First-principles data

Formula & System & Theory & Remark & Result \\
\hline
bare tungsten(110) & reaction [C2H3O2]* + WCl5 → Cl* + [C2H3O2]WCl4* at a full inhibitor layer of acetic acid (bound by AcOH → C2H3O2* + ½ H2; 7.4 per nm²), 1.48 nm² slab cell, gas phase at 10 Pa & transition-state theory on rev-vdW-DF2//r²SCAN+rVV10 & not checked against measurements; from a constrained structure, not a true saddle; with estimated vibrations & log10 of the probability of reaction per gas-surface collision at 400 °C -29.5 \\
bare molybdenum(110) & reaction Mo(C6H6)2 → C12H11Mo* + H* (by C-H scission), 1.12 nm² slab cell, gas phase at 10 Pa & transition-state theory on rev-vdW-DF2//r²SCAN+rVV10 & this method missed its lab check on sticking probabilities; a structure isn't fully relaxed; crowded by its periodic images & log10 of the probability of reaction per gas-surface collision at 250 °C 0.0 \\